Computed values

| formula | case | functional | remark | log10 of the ratio of the uptake rate on H-terminated Si to that on SiO2 at 400 °C | log10 of the ratio of the uptake rate on H-terminated Si to that on SiO2 at 500 °C | log10 of the ratio of the uptake rate on H-terminated Si to that on SiO2 at 600 °C |
|---|---|---|---|---|---|---|
| H-passivated Si(100)-2×1 surface (one H per dimer atom) relative to amorphous SiO2 with 4.1 OH groups per nm² | initial uptake of Si2H6 with no inhibitor, 10 Pa precursor partial pressure | transition-state theory on optB88-vdW//r²SCAN+rVV10 (no better than guessing on published processes) | r2SCAN+rVV10 missed its lab check on sticking probabilities; first steps on ideal surfaces, not a film's selectivity; one patch of a glass that a learned potential made; the slab has a lower form; this approach missed its lab check on selectivity | -5.3 | -4.4 | -4.1 |